Simulation summary

- trigonal Ga2Ir2MgSc (No. 164), (11-20) facet, 8.7 Å thick layer: PET-OMat-S (machine-learned potential) surface energy 1.37 J/m2